We ran r2SCAN meta-GGA on Mn3AsN (I4/mcm, No. 140) and found that its resistivity–mean free path product along the worst axis is 107 ×10⁻¹⁶ Ω m². We ran r2SCAN meta-GGA on Ba2CaSbO6 (R-3) and found that its resistivity–mean free path product along the worst axis is 36.9 ×10⁻¹⁶ Ω m² and its charge-current spin polarization Pj is -100 %. We ran r2SCAN meta-GGA on CaYZnAl (P4mm, No. 99) and found that its resistivity–mean free path product along the worst axis is 22.9 ×10⁻¹⁶ Ω m² and its charge-current spin polarization Pj is -7 %. When ScAlB4 (Cmmm) is calculated with r2SCAN meta-GGA, the resistivity–mean free path product along the worst axis is 33.5 ×10⁻¹⁶ Ω m². We ran r2SCAN meta-GGA on Hf2NiPd (C2/m, No. 12) and found that its resistivity–mean free path product along the worst axis is 33.6 ×10⁻¹⁶ Ω m². When Mg2Ir5AlP2 (P4/mbm) is calculated with r2SCAN meta-GGA, the resistivity–mean free path product along the worst axis is 40.5 ×10⁻¹⁶ Ω m². We ran r2SCAN meta-GGA on Ti6IrC4 (Cmcm) and found that its resistivity–mean free path product along the worst axis is 44.4 ×10⁻¹⁶ Ω m². We ran r2SCAN meta-GGA on LaCoRuB2 (I-4m2) and found that its resistivity–mean free path product along the worst axis is 31.1 ×10⁻¹⁶ Ω m². We ran r2SCAN meta-GGA on La2AgGa10 (I4/mmm, No. 139) and found that its resistivity–mean free path product along the worst axis is 86.9 ×10⁻¹⁶ Ω m². We ran r2SCAN meta-GGA on PdPt6Zn2 (C2/m, No. 12) and found that its resistivity–mean free path product along the worst axis is 10.3 ×10⁻¹⁶ Ω m². We ran r2SCAN+U on Zn3Cr3O8 (R-3m) and found that its resistivity–mean free path product along the worst axis is 79.2 ×10⁻¹⁶ Ω m² and its charge-current spin polarization Pj is 100 %. We ran r2SCAN meta-GGA on Mg5Rh2Au (Pbam, No. 55) and found that its resistivity–mean free path product along the worst axis is 16.3 ×10⁻¹⁶ Ω m². When BaSr5 (C2/m, No. 12) is calculated with r2SCAN meta-GGA, the resistivity–mean free path product along the worst axis is 84.2 ×10⁻¹⁶ Ω m². When VAl (Pmma, No. 51) is calculated with r2SCAN meta-GGA, the resistivity–mean free path product along the worst axis is 24.1 ×10⁻¹⁶ Ω m². We ran r2SCAN meta-GGA on CaCu4Zn8 (I4/mmm, No. 139) and found that its resistivity–mean free path product along the worst axis is 13.3 ×10⁻¹⁶ Ω m². We ran r2SCAN meta-GGA on CuAmOTe (P4/nmm) and found that its resistivity–mean free path product along the worst axis is 171 ×10⁻¹⁶ Ω m² and its charge-current spin polarization Pj is 31 %.